First-principles data

Ba substituting for K in K2HfNbO6 (space group Fm-3m) (1 in 8) was studied in LDA, where its DOS within ~0.4 eV of E_F equals 0.407 states/eV per atom.
La_V in L12 VRh3 (1 out of 8) was studied in PBEsol, where its DOS within ~0.4 eV of E_F equals 0.757 states/eV per atom.